Calculations on a Ga atom (neighbours O at 1.85, 1.86, 1.89 and 2.10 Å; nearest metal Ga at 2.86 Å; 1.85 Å from the defect) with the most spin in its sphere at an O vacancy (charge +1; the missing O was bonded to 1 In, 1 Ga and 2 Zn; nearest metals Ga at 1.8 Å, Zn at 2.0 Å, In at 2.3 Å, Zn at 2.6 Å and Ga at 3.5 Å) in amorphous InGaZnO₄ with a low mass density of 5.53 g cm⁻³ with HSE06 on r2SCAN geometries (remark: not checked against measurements; a learned potential made the glass; this method's Ga and In couplings were 30 to 70% too small in two measured radicals; the isotropic part lacks core polarization; this form is never the stable one in HSE06) yield a ⁶⁹Ga isotropic hyperfine coupling constant of 836 MHz, a smallest-magnitude principal component of the ⁶⁹Ga HFC tensor of 805 MHz, a principal ⁶⁹Ga HFCC (middle in magnitude) of 807 MHz and a ⁶⁹Ga HFC tensor principal value of greatest magnitude of 897 MHz.

Calculations on a Ga atom (neighbours O at 1.84, 1.85 and 1.93 Å; nearest metal Zn at 2.97 Å; 1.85 Å from the defect) with the most spin in its sphere at an O vacancy (charge +1; the missing O was bonded to 2 Ga and 2 Zn; nearest metals Ga at 1.9 Å, Zn at 2.4 Å, Zn at 2.4 Å, Ga at 2.7 Å and Ga at 3.5 Å) in non-crystalline In–Ga–Zn oxide with [In]:[Ga]:[Zn] = 1:3:6 with r2SCAN (remark: not checked against measurements; a learned potential made the glass; this method's Ga and In couplings were 30 to 70% too small in two measured radicals; the isotropic part lacks core polarization; this form is never the stable one in HSE06) yield a ⁶⁹Ga isotropic hyperfine coupling constant of 2491 MHz, a smallest-magnitude principal component of the ⁶⁹Ga HFC tensor of 2418 MHz, a principal ⁶⁹Ga HFCC (middle in magnitude) of 2420 MHz and a ⁶⁹Ga HFC tensor principal value of greatest magnitude of 2636 MHz.

Calculations on a Ga atom (neighbours O at 1.81, 1.86, 1.88 and 1.89 Å; nearest metal Ga at 3.04 Å; 4.7 Å from the defect) at an O vacancy (charge +1; the missing O was bonded to 3 Ga; nearest metals Ga at 1.5 Å, Ga at 2.4 Å, Ga at 2.7 Å, Ga at 2.8 Å and Ga at 3.1 Å) in amorphous In-Ga mixed oxide with a molar In-to-Ga ratio of 1:5 with r2SCAN (remark: not checked against measurements; a learned potential made the glass; it may ionize in a larger cell; this method's Ga and In couplings were 30 to 70% too small in two measured radicals; the isotropic part lacks core polarization; this form is never the stable one in HSE06) yield a ⁶⁹Ga isotropic hyperfine coupling constant of 212 MHz, a smallest-magnitude principal component of the ⁶⁹Ga HFC tensor of 208 MHz, a principal ⁶⁹Ga HFCC (middle in magnitude) of 209 MHz and a ⁶⁹Ga HFC tensor principal value of greatest magnitude of 220 MHz.

With r2SCAN, we obtain for a Ga atom (neighbours O at 1.85, 1.88, 1.92, 1.92 and 2.09 Å; nearest metal Ga at 2.88 Å; 4.54 Å from the defect) at an O vacancy (charge +1; the missing O was bonded to 2 Ga; nearest metals Ga at 1.7 Å, Ga at 1.9 Å, Ga at 3.0 Å, Ga at 3.5 Å and Ga at 3.6 Å) in amorphous Ga2O3 (remark: not checked against measurements; a learned potential made the glass; this method's Ga and In couplings were 30 to 70% too small in two measured radicals; the isotropic part lacks core polarization; this form is never the stable one in HSE06) a ⁶⁹Ga isotropic hyperfine coupling constant of 21.8 MHz, a smallest-magnitude principal component of the ⁶⁹Ga HFC tensor of 20.6 MHz, a principal ⁶⁹Ga HFCC (middle in magnitude) of 20.9 MHz and a ⁶⁹Ga HFC tensor principal value of greatest magnitude of 24.0 MHz.